DFT results

AlTaO4 on a GaN substrate; r²SCAN (remark: a learned potential made the glass); insulator density: 5.26 g/cm³; insulator's optical permittivity: 3.22